Simulation summary

formula & symmetry & case & functional & remark & result \\
\hline
MgCs$_3$H$_5$ & I4/mcm & $\mathrm{Ag_{Mg}}$, site fraction 1/4 & HSE & - & M$_{tot}$ per cell 0.997 Bohr magnetons; largest on-site spin moment 0.222 Bohr magnetons \\
CuNi$_3$Pt$_{12}$ & P4/mmm & $\mathrm{Ag_{Pt}}$ (site 3 of 5), x_Ag = 8.33% & AM05 & doubtful & M$_{tot}$ per cell 3.129 Bohr magnetons \\
Rb$_2$P$_3$ & Fmmm & $\mathrm{H_{i}}^{×}$, calculated in a cell of 30 atoms & v2-sregTM & - & M$_{tot}$ per cell 1 Bohr magnetons; largest on-site spin moment 0.107 Bohr magnetons \\
Ni$_2$CoRb$_2$S$_4$ & Fmmm & $\mathrm{S_{i}}^{×}$, calculated in a cell of 36 atoms & r²SCAN & - & M$_{tot}$ per cell 4 Bohr magnetons; largest on-site spin moment 1.064 Bohr magnetons \\
ordered Hf$_{0.75}$Zr$_{0.25}$O$_2$ & Pm & $\mathrm{Va_{Zr}}^{×}$, calculated in a cell of 48 atoms & GGA-PBEsol & doubtful: the moment doesn't fit the electron count, so bands are partly filled on this k-mesh & M$_{tot}$ per cell 3.886 Bohr magnetons; largest on-site spin moment 0.658 Bohr magnetons \\
hexagonal perovskite Ta$_4$Ba$_5$O$_{15}$ & - & $\mathrm{Zr_{Ta}}$ (3-fold site), site fraction 1/4 & r²SCAN & - & M$_{tot}$ per cell 1 Bohr magnetons; largest on-site spin moment 0.305 Bohr magnetons \\
CrBiF$_6$ & R$\bar{3}$ & $\mathrm{Cr_{i}}^{×}$, calculated in a cell of 32 atoms & DD-PBE0 & - & M$_{tot}$ per cell 18 Bohr magnetons; largest on-site spin moment 3.320 Bohr magnetons \\
NaBiTi2O6 & R3 & neutral Na vacancy, 40-atom cell & r²SCAN & doubtful & M$_{tot}$ per cell 1 Bohr magnetons \\